Computed values

Compound	Symmetry	Case	Method	Remark	Result
Sc(Me-amd)Cp2 adsorbed on Al/Sc-terminated Al3Sc(111) precovered with 6.9 H per nm²	-	2.03 nm² cell, Me-amd: N,N'-dimethylacetamidinate	optB88-vdW//rev-vdW-DF2	the same calculation in rev-vdW-DF2 missed its lab check on clean surfaces; the search may have missed a lower arrangement of the layer	adsorption energy (negative if bound) -1.10 eV; change in adsorption energy from the clean surface (positive if weaker) 0.22 eV
ZrC (zirconium(IV) carbide)	Fm-3m, no. 225	in tension along [100], other stresses relaxed	r2SCAN meta-GGA	past the first instability in r2SCAN	strain energy (at 25% tensile strain) 467.8 meV/atom; strain energy (at 27.5% tensile strain) 525.2 meV/atom
C	Fd-3m	Hg on C's site, charge 0, spin 1, about C2v symmetry, nucleus: C with 3 C at 1.47 to 1.51 Å and 1 Hg at 1.91 Å, 3.14 Å from the atom with the most spin, mean of 2 alike	r2SCAN on HSE06 geometries	-	net spin on the atom (in its Voronoi cell) 0.134 electrons
intact Al–O bond close to the Al2O3/Ge(001) interface	-	0.9 Å into the amorphous Al2O3 from interface 1, the upper (001) face of Ge against Al2O3, total charge 0, reaction: Al-O + HF → Al-F + H-O	HSE06 + transition-state theory with a kT/h prefactor	one path at one site in one model; a route with other bond changes is lower; not checked against measurements	log10 of the zero-point-corrected forward rate per second (at 125 °C) 0.5; log10 of the zero-point-corrected forward rate per second (at 400 °C) 5.8
rhombohedral LaAlO3	R-3c	interstitial Ta	r2SCAN with HSE06 band edges	a lower state may be missing; the guest may have taken a host atom's site; an unsure finite-size correction; such peaks were too low in GaN	emission peak if radiative (hole capture at charge +4) 2.45 eV
amorphous In-Ga-Zn oxide (In:Ga:Zn = 2:1:3)	-	O atom (neighbours Zn at 1.89 Å (which has 3 O), Zn at 1.93 Å (4 O), Zn at 2.06 Å (5 O), Zn at 2.14 Å (5 O); 2.22 Å from the defect) at an O vacancy with one H 3.5 Å away (charge 0; as H on metal; the missing O was bonded to 1 Ga and 3 Zn; the metals nearest to the vacant site are Zn at 1.6 Å, Zn at 2.0 Å, Zn at 2.0 Å, Zn at 2.2 Å and Zn at 3.2 Å)	LAK on r2SCAN geometries	a learned potential made the glass; this form is never the stable one in HSE06	net s spin on the atom (in its PAW sphere) 0.003 electrons; net p spin on the atom (in its PAW sphere) 0.050 electrons
the gas-phase protolysis Ti(NH2)3I + NH3 → Ti(NH2)4 + HI	-	-	collision-limit rate theory on ωB97M-V//ωB97X-D3(BJ)	this method missed its lab check on rates; no saddle was found, and the real rate may be far lower	log10 of an upper bound on the rate constant in cm³ molecule⁻¹ s⁻¹ (100 °C, high-pressure limit) -21.6; log10 of an upper bound on the rate constant in cm³ molecule⁻¹ s⁻¹ (200 °C, high-pressure limit) -18.9; log10 of an upper bound on the rate constant in cm³ molecule⁻¹ s⁻¹ (300 °C, high-pressure limit) -17.1; log10 of an upper bound on the rate constant in cm³ molecule⁻¹ s⁻¹ (400 °C, high-pressure limit) -15.8
cubic diamond (Fd-3m) with 3.12% substitution of C by Sb (dopant density 5.5×10²¹ cm⁻³)	-	periodic array of neutral dopants, at the undoped r2SCAN lattice, no spin-orbit coupling	LAK on r2SCAN geometries	not checked against measurements	Fermi level above the conduction band edge (undoped host with as many electrons in jellium) 0.633 eV
m-hafnium(IV) oxide	-	substitutional tungsten impurity at the hafnium site complexed with a substitutional lutetium impurity at the hafnium site, in its lowest form at each charge	r2SCAN meta-GGA	the supercell may bias an open shell's anisotropy; not checked against measurements	slope of the formation energy with tensile biaxial strain in the (001) plane (charge 0) 0 meV/%; slope of the formation energy with tensile strain under uniaxial stress along [100] (charge 0) -3 meV/%
GaF3(01-12) at its fivefold site	-	ligand transfer F* + BBr3 → Br* + BFBr2, which hands Br to a top Ga atom (originally bonded to 5 F), 2.01 nm² cell	rev-vdW-DF2//r2SCAN+rVV10	r2SCAN+rVV10 missed its lab check on barriers; a lower path may exist; a more strongly bound state lies off this path; the saddle may be that of another motion	overall barrier (largest rise from any state to a later one, desorption included) 0.14 eV
hexagonal molybdenum(IV) telluride	-	interstitial silver	r2SCAN+rVV10	-	Bader charge of the Ag atom (defect charge +1) 0.22 e; Bader charge of the Ag atom (defect charge 0) 0.13 e
4H-carborundum	-	interstitial fluorine complexed with a silicon-on-carbon antisite, 4H polytype, charge 0, spin 1/2, on the hexagonal site of C, about Cs symmetry, nucleus: Si with 1 F at 1.90 Å and 4 Si at 2.18 to 2.24 Å, part of the defect and with the most spin	HSE06 hybrid DFT	this charge is never the stable one; the isotropic part lacks core polarization	principal ²⁹Si hyperfine value (smallest in size) 17.0 MHz; principal ²⁹Si hyperfine value (middle in size) 19.4 MHz; principal ²⁹Si hyperfine value (largest in size) -83.7 MHz
bare (111) facet of bixbyite-structured Sc2O3	-	reaction Sc* + 3 H(Me2amd)(g) → Sc vacancy holding 3 H + Sc(Me2amd)3(g) (Me2amd = N,N'-dimethylacetamidinate) at a top Sc atom (originally bonded to 5 O), 1.67 nm² cell	rev-vdW-DF2//r2SCAN+rVV10	r2SCAN+rVV10 missed its lab check on which materials etch	overall reaction energy per atom removed 0.88 eV
N2 adsorbed on bare rutile-phase SnO2(110)	-	coverage 0.78 per nm², intact	r2SCAN+rVV10	-	deformation energy of the surface 0.02 eV; deformation energy of the adsorbate 0.00 eV; interaction energy of the deformed adsorbate and surface -0.44 eV; nonlocal dispersion term of the adsorption energy -0.13 eV; zero-point energy change on adsorption 0.04 eV; highest harmonic wavenumber of the adsorbate 2440 cm-1
dissociation of adsorbed CH2CC into adsorbed CH2 and C2 on the Al-terminated Ni2Al3(10-11) surface	-	-	rev-vdW-DF2	-	C-C distance in the transition state (breaking bond) 2.08 Å; magnitude of the transition state's imaginary frequency (rigid slab) 368 cm-1; zero-point correction to the forward barrier -0.09 eV
gas-phase ion-pair formation e⁻ + CrO2(OiPr)2 → CrO(OiPr)2⁺ + O⁻ + e⁻	-	-	B2GP-PLYP-D3(BJ)//ωB97X-D3(BJ)	not checked against measurements; the double hybrid and the other functionals disagree; spin-contaminated	thermochemical threshold energy at 0 K 13.07 eV